PBE0-D3(BJ)//ωB97X-D3(BJ) gives the gas-phase dissociative ionization e⁻ + TaCl4(OMe) → TaCl4⁺ + OCH3 + 2 e⁻ (remark: not checked against measurements) a thermochemical threshold Eth(0 K) of 11.05 eV. r²SCAN with semicore states predicts that an O atom (bonded to 3 In at 2.07 to 2.11 Å) in amorphous indium-zinc oxide (2:1 In:Zn) (non-defective cell, melt-quench realization 2) (remark: such values missed their lab check; a learned potential made the glass) has a C_Q (e²qQ/h) of ¹⁷O of 2.66 MHz. CCSD(T)//ωB97X-D3(BJ) predicts that gaseous Mg(OAc) (name: (acetato)magnesium) (remark: not checked against measurements) has a vertical ionization potential of 6.89 eV, an IP_ad of 6.71 eV, a vertical electron affinity of 0.84 eV, an adiabatic EA of 0.96 eV and an anion vertical electron detachment energy (VEDE) of 1.16 eV. DFT (r2SCAN) gives N_{S} in 2H-molybdenum disulphide (2H polytype, experimental lattice constants, charge state -1) (remark: such values missed their lab check, which had only other elements) a Mo 3d core-electron binding energy shift ΔCEBE referenced to defect-free bulk (initial-state model, mean of 3 atoms at a distance of 2.0 Å from the defect centre) of -0.41 eV, a S 2p XPS binding energy shift from the pristine host (initial-state approximation, one atom 2.7 Å away from the defect center) of -0.55 eV, a S 2p core-electron binding energy shift ΔCEBE referenced to defect-free bulk (initial-state model, mean of 6 atoms at a distance of 3.2 Å from the defect centre) of -0.49 eV, a Mo 3d core-electron binding energy shift ΔCEBE referenced to defect-free bulk (initial-state model, mean of 3 atoms at a distance of 3.8 Å from the defect centre) of -0.38 eV, a S 2p core-electron binding energy shift ΔCEBE referenced to defect-free bulk (initial-state model, mean of 2 atoms at a distance of 4.0 Å from the defect centre) of -0.18 eV and a S 2p XPS binding energy shift from the pristine host (initial-state approximation, one atom 4.1 Å away from the defect center) of -0.42 eV.